Calculated properties

## InGaZnO4 (amorphous, low density, 4.75 g/cm³), Ga atom (bonded to 4 O; 3.97 Å from the defect) at an O vacancy (charge 0; the missing O was bonded to 2 Ga and 1 Zn; nearest metals Ga at 2.1 Å, Ga at 2.4 Å, Zn at 2.6 Å, In at 3.6 Å and In at 3.6 Å)
r²SCAN results
remark: not checked against measurements; a learned potential made the glass; with the core hole its sign may differ
initial-state Ga 1s binding-energy shift (relative to its element's mean in the defect-free film): 0.21 eV
initial-state Ga 1s binding-energy shift (relative to the same atom without the defect): 0.05 eV

## Ga2O3 in the amorphous state, Ga atom (bonded to 4 O; 3.93 Å from the defect) at an O vacancy holding one H (charge -1; as H on metal; the missing O was bonded to 4 Ga; nearest metals Ga at 1.9 Å, Ga at 2.1 Å, Ga at 2.2 Å, Ga at 2.3 Å and Ga at 3.2 Å)
r²SCAN results
remark: not checked against measurements; a learned potential made the glass; metals trap two of the electrons, and in HSE06 such forms are almost never as stable as charge +1; without the cell's charged background, about 0.2 eV higher per unit of positive charge; with the core hole its sign may differ
initial-state Ga 1s binding-energy shift (relative to its element's mean in the defect-free film): -0.29 eV
initial-state Ga 1s binding-energy shift (relative to the same atom without the defect): 0.15 eV

## amorphous In-Ga-Zn oxide (In:Ga:Zn = 2:1:1), Ga atom (bonded to 4 O; 3.71 Å from the defect) at an O vacancy holding one H (charge +1; as H on metal; the missing O was bonded to 1 In, 1 Ga and 1 Zn; nearest metals Ga at 1.8 Å, In at 2.3 Å, Zn at 2.6 Å, Ga at 3.3 Å and Zn at 3.5 Å)
r²SCAN results
remark: not checked against measurements; a learned potential made the glass; without the cell's charged background, about 0.2 eV higher per unit of positive charge; with the core hole its sign may differ
initial-state Ga 1s binding-energy shift (relative to its element's mean in the defect-free film): -0.10 eV
initial-state Ga 1s binding-energy shift (relative to the same atom without the defect): 0.15 eV

## amorphous In-Ga oxide (In:Ga = 2:1), Ga atom (bonded to 4 O; 2.50 Å from the defect) at interstitial H (charge -1; as H on metal; nearest metals In at 1.9 Å, In at 1.9 Å, Ga at 2.5 Å, Ga at 2.6 Å and In at 3.2 Å)
r²SCAN results
remark: not checked against measurements; a learned potential made the glass; usually not the lowest form at this charge; includes a lasting rearrangement of the glass; without the cell's charged background, about 0.2 eV higher per unit of positive charge; with the core hole its sign may differ
initial-state Ga 1s binding-energy shift (relative to its element's mean in the defect-free film): -0.03 eV
initial-state Ga 1s binding-energy shift (relative to the same atom without the defect): -0.17 eV

## amorphous mixed oxide of indium, gallium and zinc in the atomic proportions 1:3:2, Ga atom (bonded to 4 O; 3.62 Å from the defect) at an O vacancy holding one H (charge -1; as H on metal; the missing O was bonded to 2 In, 1 Ga and 1 Zn; nearest metals Ga at 1.8 Å, In at 1.9 Å, Zn at 2.6 Å, In at 3.0 Å and Ga at 3.6 Å)
r²SCAN results
remark: not checked against measurements; a learned potential made the glass; it may ionize in a larger cell; metals trap two of the electrons, and in HSE06 such forms are almost never as stable as charge +1; without the cell's charged background, about 0.2 eV higher per unit of positive charge; with the core hole its sign may differ
initial-state Ga 1s binding-energy shift (relative to its element's mean in the defect-free film): 0.31 eV
initial-state Ga 1s binding-energy shift (relative to the same atom without the defect): -0.03 eV

## amorphous In-Ga-Zn oxide (In:Ga:Zn = 1:4:1), Ga atom (bonded to 4 O; 2.90 Å from the defect) at an O vacancy (charge +2; the missing O was bonded to 1 In and 2 Ga; nearest metals Ga at 2.4 Å, In at 2.5 Å, Ga at 2.9 Å, Ga at 2.9 Å and Ga at 3.3 Å)
r²SCAN results
remark: not checked against measurements; a learned potential made the glass; without the cell's charged background, about 0.2 eV higher per unit of positive charge; with the core hole its sign may differ
initial-state Ga 1s binding-energy shift (relative to its element's mean in the defect-free film): 0.15 eV
initial-state Ga 1s binding-energy shift (relative to the same atom without the defect): 0.16 eV

## amorphous mixed oxide of indium, gallium and zinc in the atomic proportions 1:1:4, Ga atom (bonded to 5 O; 3.82 Å from the defect) at an O vacancy holding one H (charge -1; as H on metal; the missing O was bonded to 1 Ga and 2 Zn; nearest metals Zn at 1.6 Å, Zn at 1.7 Å, Zn at 2.1 Å, Zn at 2.2 Å and Zn at 3.3 Å)
r²SCAN results
remark: not checked against measurements; a learned potential made the glass; it may ionize in a larger cell; metals trap two of the electrons, and in HSE06 such forms are almost never as stable as charge +1; includes a lasting rearrangement of the glass; without the cell's charged background, about 0.2 eV higher per unit of positive charge; with the core hole its sign may differ
initial-state Ga 1s binding-energy shift (relative to its element's mean in the defect-free film): -0.14 eV
initial-state Ga 1s binding-energy shift (relative to the same atom without the defect): 0.19 eV

## indium gallium oxide (amorphous, 1 In per 1 Ga), Ga atom (bonded to 4 O; 3.95 Å from the defect) at an O vacancy (charge +2; the missing O was bonded to 2 In and 1 Ga; nearest metals In at 2.2 Å, In at 2.4 Å, Ga at 2.8 Å, Ga at 3.1 Å and Ga at 3.4 Å)
r²SCAN results
remark: not checked against measurements; a learned potential made the glass; includes a lasting rearrangement of the glass; without the cell's charged background, about 0.2 eV higher per unit of positive charge; with the core hole its sign may differ
initial-state Ga 1s binding-energy shift (relative to its element's mean in the defect-free film): 0.20 eV
initial-state Ga 1s binding-energy shift (relative to the same atom without the defect): 0.12 eV

## gallium zinc oxide (amorphous, 1 Ga per 1 Zn), Ga atom (with a share of the trapped electrons; neighbours O at 1.82, 1.90 and 1.90 Å; nearest metal Ga at 2.36 Å; 1.72 Å from the defect) at an O vacancy (charge 0; the missing O was bonded to 3 Ga; nearest metals Ga at 1.5 Å, Ga at 1.7 Å, Ga at 2.7 Å, Zn at 3.1 Å and Zn at 3.2 Å)
r²SCAN results
remark: not checked against measurements; a learned potential made the glass; with the core hole its sign may differ
initial-state Ga 1s binding-energy shift (relative to its element's mean in the defect-free film): -0.22 eV
initial-state Ga 1s binding-energy shift (relative to the same atom without the defect): -0.26 eV

## amorphous mixed oxide of indium, gallium and zinc in the atomic proportions 1:1:2, Ga atom (with a share of the trapped electrons; neighbours O at 1.88, 1.90 and 1.91 Å; nearest metal Zn at 2.68 Å; 1.43 Å from the defect) at an O vacancy (charge 0; the missing O was bonded to 1 Ga and 3 Zn; nearest metals Ga at 1.4 Å, Zn at 1.7 Å, Zn at 2.0 Å, Zn at 2.2 Å and In at 2.9 Å)
r²SCAN results
remark: not checked against measurements; a learned potential made the glass; with the core hole its sign may differ
initial-state Ga 1s binding-energy shift (relative to its element's mean in the defect-free film): 0.11 eV
initial-state Ga 1s binding-energy shift (relative to the same atom without the defect): 0.16 eV

## amorphous mixed oxide of indium, gallium and zinc in the atomic proportions 1:2:1, Ga atom (neighbours O at 1.79, 1.85, 1.87 and 1.94 Å; nearest metal Zn at 3.06 Å), sample 4, generated by quenching, no defect introduced
r²SCAN results
remark: not checked against measurements; a learned potential made the glass
initial-state Ga 1s binding-energy shift (relative to its element's mean in the defect-free film): -0.02 eV

## amorphous Ga-Zn oxide (Ga:Zn = 5:1), Ga atom (bonded to 4 O; 3.74 Å from the defect) at interstitial H (charge -1; as H on metal; nearest metals Ga at 1.6 Å, Ga at 2.5 Å, Ga at 2.8 Å, Ga at 3.0 Å and Ga at 3.3 Å)
r²SCAN results
remark: not checked against measurements; a learned potential made the glass; usually not the lowest form at this charge; without the cell's charged background, about 0.2 eV higher per unit of positive charge; with the core hole its sign may differ
initial-state Ga 1s binding-energy shift (relative to its element's mean in the defect-free film): -0.07 eV
initial-state Ga 1s binding-energy shift (relative to the same atom without the defect): -0.05 eV